Computed values

r2SCAN meta-GGA gives BaSn(AsO₄)₂ [C2/m] a C46 of -11.9 GPa.